the reaction Ti(CH3)Cl3* → Ti(CH2)Cl3* + H* on Si-terminated C54-TiSi2(111) precovered with 5.9 I per nm² (1.36 nm² cell) was studied in rev-vdW-DF2 (remark: this method missed its lab check on clean surfaces' barriers; an adsorbed state may be short-lived; the layer has a lower arrangement that the search missed; the surface itself rearranges), where its activation barrier from the adsorbed reactant equals 1.78 eV. Within r2SCAN+rVV10, an NbOI2-type monolayer of HfOCl2 (relaxed from a polar start) (remark: it has no polar well; another form is lower than the polar one) is found to have a lattice constant along the metal-oxygen chain axis of 3.926 Å, a lattice constant along the halogen-bridged axis of 7.389 Å and a metal dimerization (long minus short metal-metal distance across the halogen bridges) of 0.000 Å. Within r2SCAN on HSE06 geometries, substitutional silver in cubic carbon [No. 227] (charge +1, spin 1, about C3v symmetry, nucleus: C with 4 C at 1.51 to 1.56 Å and 1 Ag at 2.50 Å, 1.51 Å from the atom with the most spin, mean of 3 alike) is found to have a net spin on the atom (in its Voronoi cell) of -0.004 electrons. ZnO (P63mc) at a doping level of 2.6×10²¹ cm⁻³ (6.25% substitution of Zn by Hf) (neutral dopant in a 3m configuration, repeated periodically, cell clamped at the dopant-free r2SCAN lattice, SO coupling ignored) was studied in r2SCAN (remark: the same calculation in HSE06 missed its lab check; another form is close in energy, and other methods may prefer it), where its optical effective mass of the electrons equals 0.774 m_e and its unscreened plasma energy equals 3.07 eV. Arsenic on the boron site complexed with arsenic on the boron site in cubic boron arsenide (most stable geometry for each charge state) was studied in HSEsol (remark: the spin is unsure; the pair may not be bound; not checked against measurements), where its lowest principal value of the elastic dipole (positive if it expands the crystal) (charge +2, Fermi level at the valence band top) equals 27.6 eV, its middle principal value of the elastic dipole (positive if it expands the crystal) (charge +2, Fermi level at the valence band top) equals 30.4 eV and its highest principal value of the elastic dipole (positive if it expands the crystal) (charge +2, Fermi level at the valence band top) equals 37.3 eV. A sulfur dopant on an oxygen site complexed with a sulfur dopant on an oxygen site in monoclinic hafnia (charge +1, spin 1/2, on the O site with 3 Hf at a mean 2.08 Å and the O site with 3 Hf at a mean 2.08 Å, about C1 symmetry, nucleus: S with 3 Hf at 2.42 to 2.60 Å, 1 S at 2.54 Å and 4 O at 2.60 to 2.78 Å, part of the defect and with the most spin) was studied in HSE06 (remark: this charge is never the stable one), where its quadrupole coupling eQVzz/h of ³³S equals -25.3 MHz, its field-gradient asymmetry η equals 0.25, its net spin on the atom (in its Voronoi cell) equals 0.474 electrons, its net s spin on the atom (in its PAW sphere) equals 0.012 electrons, its net p spin on the atom (in its PAW sphere) equals 0.329 electrons and its net d spin on the atom (in its PAW sphere) equals 0.002 electrons. Within LAK with a full core hole on r2SCAN geometries, an O atom (neighbours Ga at 1.86 Å (which has 4 O), Ga at 1.92 Å (5 O), In at 2.09 Å (5 O)) in a-In–Ga–Zn–O with cation ratio In:Ga:Zn = 1:4:1 (undefected host, quenched structure no. 2, broadening width 1 eV, energies corrected to reproduce the experimental peak in ZnO) (remark: not checked against measurements; a learned potential made the glass) is found to have a peak cross-section of the O K-edge absorption (1st of 2 peaks) of 0.77 Mb and a peak cross-section of the O K-edge absorption (2nd of 2 peaks) of 1.07 Mb. Within LAK with a full core hole on r2SCAN geometries, an O atom (neighbours Ga at 1.84 Å (which has 4 O), Zn at 1.96 Å (4 O), In at 2.04 Å (4 O); 2.72 Å from the defect) at an O vacancy (charge +2; the missing O was bonded to 2 In and 1 Zn; nearest metals In at 2.3 Å, In at 2.6 Å, Zn at 2.8 Å, Ga at 2.9 Å and Ga at 3.4 Å) in a-In–Ga–Zn–O with cation ratio In:Ga:Zn = 3:2:1 (1 eV line broadening, absolute energy scale set by the measured peak of ZnO) (remark: such values missed their lab check; a learned potential made the glass) is found to have an onset of the O K-edge absorption (where the cross-section reaches 0.25 Mb) of 531.50 eV, a centroid of the O K-edge absorption (over 528 to 548 eV) of 538.64 eV, a peak energy of the O K-edge absorption (1st of 3 peaks) of 535.0 eV, a peak energy of the O K-edge absorption (2nd of 3 peaks) of 537.8 eV and a peak energy of the O K-edge absorption (3rd of 3 peaks) of 546.8 eV. Within r2SCAN+rVV10, a single Re adatom on clean AlN(10-10) (not reacted with the substrate) (remark: this method missed its lab check) is found to have a binding energy against the free atom (positive if bound) of 2.72 eV. Within PBEsol ΔSCF on r2SCAN+rVV10 geometries, a Si atom (in SiH3; bonded to 3 H, and to 2 Ti of the surface) of the adsorbed product of the step Si2H6 → SiH3* + SiH3* on bare TiN (100) substrate (adsorbate coverage of 0.86 per nm²) (remark: not checked against measurements; the product may have lower forms) is found to have a core-level Si 2p3/2 binding-energy shift (relative to Si bonded to 3 H and Si in gaseous Si2H6, after adding the adsorbate-free surface's work function) of -3.78 eV. Within rev-vdW-DF2//r2SCAN+rVV10, the reaction HfH3* + F* + SiH4(g) → HfH4* + SiH3F(g) at a top Hf atom (originally bonded to 6 F) on HfF4(-111) (periodic surface cell, 1.78 nm² in area) (remark: not checked against measurements) is found to have a reaction energy of the ligand's uptake of 1.04 eV. Se-doped InAlP2 (P4̅m2), 3.12% Se_P, 6.8×10²⁰ cm⁻³ (atomically ordered alloy, neutral dopants on a regular lattice, r2SCAN cell of the dopant-free crystal, SOC off) was studied in TASK on r2SCAN geometries (remark: the same calculation in HSE06 missed its lab check), where its optical effective mass (undoped host with as many electrons in rigid bands) equals 0.470 m_e and its unscreened plasma energy (undoped host with as many electrons in rigid bands) equals 1.41 eV. GaMe3 adsorbed on bare β-Si3N4(10-10) (coverage 0.76 per nm², reacted: split into GaCH3 (on N) and 2 × CH3 (on Si), 2 Ga-C bonds opened) was studied in ωB97M-V//r2SCAN+rVV10 (remark: not checked against measurements; other products may be lower), where its reactive adsorption energy from the gas (negative if exothermic) equals -7.45 eV. o-HfO2 (Pca21) with 12.5 cation % La filled layer by layer into adjacent cation planes stacked along [001] and compensating vacancies at 3.12% of the O positions (Hf28La4O62 cell relaxed to zero stress, P reversal in 32 f.u., lowest-energy path obtained with no constraints imposed) was studied in r2SCAN (remark: not checked against measurements; the polar phase is strongly distorted), where its switching barrier equals 98.8 meV per formula unit. SiH2I2(ads) → SiHI2(ads) + H(ads) on Si-terminated IrSi(011), axes b < a < c, at an F precoverage of 5.1 nm⁻² (slab area 1.57 × 10⁻¹⁴ cm² per cell) was studied in harmonic transition-state theory on optB88-vdW//rev-vdW-DF2 (remark: the same calculation in rev-vdW-DF2 missed its lab check on clean surfaces' barriers; the saddle is mainly another motion than the bond's breaking), where its log10 of the backward rate constant in s⁻¹ (300 °C, per site at unit coverages) equals -0.8. Within ωB97X-D3(BJ), the abstraction reaction IrF6 + GeH3 → IrF5 + GeH3F in the gas phase is found to have a Ir-F distance (reacting bond in the first reactant) of 1.83 Å, a Ir-F Mayer bond order (reacting bond in the first reactant) of 0.96 and a Hirshfeld charge on the Ir in the first reactant of 0.87 e. Within r2SCAN, Fd-3m Si_(1−x)N_x with x = 0.463% (2.3×10²⁰ substitutional N atoms per cm³) (neutral dopant in a 3m configuration, repeated periodically, cell clamped at the dopant-free r2SCAN lattice, SO coupling ignored) (remark: not checked against measurements; another form is close in energy, and other methods may prefer it) is found to have a band velocity relative to the undoped band's (corrected for the array's band folding, conduction band, at the level that one electron per dopant would reach) of 0.99, a spectral weight kept by the unfolded band (conduction band, at the level that one electron per dopant would reach) of 86 %, a share of the band on N (conduction band, at the level that one electron per dopant would reach) of 0.4 % and a share of the band on the replaced atom before doping (conduction band, at the level that one electron per dopant would reach) of 0.5 %. Within G0W0@ωB97X-D3(BJ)//ωB97X-D3(BJ), gaseous Zn(EtCp) (name: (ethylcyclopentadienyl)zinc) (remark: not checked against measurements) is found to have a binding energy of occupied level 19 (counted from the highest, with levels of like energy grouped) of 24.6 eV and a binding energy of occupied level 20 (counted from the highest, with levels of like energy grouped) of 26.8 eV. A surface Ge atom (bonded to 3 Ge, and to Al of the adsorbate; 0.2 Å below the adsorbate-free surface's top heavy atom) beside the adsorbed product of the step AlMe2(OiPr) → AlMe(OiPr)* + Me* on clean Ge(100)-p(2×2) with buckled dimers (adsorbate coverage of 0.78 per nm²) was studied in HSE06 ΔSCF on r2SCAN+rVV10 geometries (remark: its lab check passed, but had no case like this; a 3p hole stands in for the 3d one; the product may have lower forms), where its core-level Ge 3d5/2 binding energy (from the vacuum level of the adsorbate-free surface, calibrated to one measured line) equals 33.73 eV and its core-level Ge 3d5/2 binding-energy shift (relative to the substrate's own line) equals -0.09 eV. the reaction CH3CH* → CH3* + CH* on Sc/Si-terminated ScSi(010) (axes c < a < b) was studied in r2SCAN+rVV10//rev-vdW-DF2 (remark: not checked against measurements), where its reaction energy (each species adsorbed separately) equals -0.56 eV. Substitutional tellurium complexed with substitutional indium in silicon (0 charge state, S = 1/2, near-C3v symmetry) was studied in DD-PBE0 on HSE06 geometries (remark: the cell is far too small for this state), where its net spin on all the In atoms equals 0.01 electrons, its net spin on all the Si atoms equals 0.96 electrons and its net spin on all the Te atoms equals 0.03 electrons. Within ωB97X-D3(BJ), the transition state of the gas-phase ligand exchange SnCl2 + SiH2I2 → SnClI + SiH2ClI (singlet path) is found to have a magnitude of the imaginary frequency of 132 cm-1 and a total Hirshfeld charge on the first reactant's atoms of 0.01 e. Within RPBE//r2SCAN+rVV10, the etch reaction 1/2 Fe2O3(s) + 3 CH3OH(g) → Fe(OCH3)3(g) + 1.5 H2O(g) of bulk Fe2O3 [R-3c] (remark: only r2SCAN+rVV10 has a lab check's verdict) is found to have an overall reaction energy per atom removed of 0.99 eV. The etch step (*O)SiF3 + HCl(g) + NH3(g) → *OH + NH3(g) + SiClF3(g) (HCl breaking the last Si-O back bond, with NH3 as the proton's relay; once the site has reacted with 1 HF) on hydroxylated α-quartz SiO2(0001) (9.7 geminal silanols/nm²) (simulation box with 1.44 nm² in-plane area) was studied in r2SCAN+rVV10 (remark: this method missed its lab check on barriers; a barrierless path may exist; a higher saddle may lie on the way; the saddle covers only a later part of the step), where its transition-state energy (relative to the separated reactants) equals 0.09 eV.